Calculated properties

compound, symmetry, system, theory, substitution energy [eV]
MgSiO3 post-perovskite, Cmcm, "Cr substituting for Mg, 1 in 12", GGA-PBEsol, 4.00